DFT results

IrRh3 [I4/mmm, #139]
functional: HSE06
average DOS within approximately ±0.4 eV of the Fermi level: 0.859 states/eV per atom

delta′-Ti2N [I41/amd], Cd substituting for Ti, 1 in 20
functional: HISS
average DOS within approximately ±0.4 eV of the Fermi level: 0.308 states/eV per atom

La5GdPtMg2 [Amm2, #38]
functional: r²SCAN+SOC
average DOS within approximately ±0.4 eV of the Fermi level: 1.006 states/eV per atom
largest on-site spin moment: 7.126 μ_B
max. abs. orbital moment on a single atom: 0.032 μ_B

Y2RhPd [I4/mmm, #139]
functional: r2SCAN
average DOS within approximately ±0.4 eV of the Fermi level: 0.498 states/eV per atom
shear modulus (VRH average): 36.38 GPa
isotropic Young's modulus in the Voigt–Reuss–Hill (VRH) scheme: 97.93 GPa
Poisson's ratio (Voigt–Reuss–Hill average): 0.346
longitudinal wave velocity of the polycrystalline aggregate: 4.454 km s⁻¹
shear sound speed (polycrystalline): 2.162 km s⁻¹

MgYPd5AsP [P4mm, #99]
functional: HSE06
average DOS within approximately ±0.4 eV of the Fermi level: 0.184 states/eV per atom

ZrMnRh2 [P4/mmm, #123]
functional: r2SCAN
remark: not the ground state
average DOS within approximately ±0.4 eV of the Fermi level: 0.289 states/eV per atom
spin polarization near EF: -37.17 %
largest on-site spin moment: 4.173 μ_B

Ti6CuAl5 [Cmmm, #65], neutral antisite Ti on the Al sublattice (TiAl) (site 2 of 3), 36-atom cell
functional: HISS
average DOS within approximately ±0.4 eV of the Fermi level: 0.617 states/eV per atom

Y5Sn3 [P6_3/mcm, #193]
functional: HSE12s
average DOS within approximately ±0.4 eV of the Fermi level: 0.499 states/eV per atom

CaZnGa3 [I-4m2, #119], neutral antisite Ca on the Zn sublattice (CaZn), 25-atom cell
functional: BEEF-vdW
average DOS within approximately ±0.4 eV of the Fermi level: 0.258 states/eV per atom

AlB2-type titanium diboride, substitutional Rh on the Ti site (RhTi), 1 in 8
functional: HSE06
average DOS within approximately ±0.4 eV of the Fermi level: 0.167 states/eV per atom

FeN2 (iron dinitride) [Pnnm, #58], substitutional P on the N site (PN), 1 in 16
functional: optB86b-vdW
average DOS within approximately ±0.4 eV of the Fermi level: 0.691 states/eV per atom
spin polarization near EF: -2.41 %
net magnetic moment of the simulation cell (spin only): 0.198 μ_B
largest on-site spin moment: 0.053 μ_B

TiRhAs [Pnma, #62], substitutional Sc on the Ti site (ScTi), 1 in 8
functional: HSE06
average DOS within approximately ±0.4 eV of the Fermi level: 0.309 states/eV per atom

Pt4Cu3Al3 [P3m1], neutral Pt vacancy (next to 4 Al and 4 Cu), 30-atom cell
functional: r²SCAN+SOC
average DOS within approximately ±0.4 eV of the Fermi level: 0.360 states/eV per atom

Sc3GeN2 [P63/mmc], O substituting for N, 1 in 12
functional: SCAN+rVV10
average DOS within approximately ±0.4 eV of the Fermi level: 0.218 states/eV per atom

Y2TeS [R3m, #160]
functional: PBEsol
remark: doubtful: the average over energy may be far from the value at the Fermi level itself, and can even change the other way
average DOS within approximately ±0.4 eV of the Fermi level: 0.283 states/eV per atom

Rh3AuZn4 [Pmmm, #47], substitutional Ni on the Au site (NiAu), 1 in 4
functional: r2SCAN
average DOS within approximately ±0.4 eV of the Fermi level: 0.370 states/eV per atom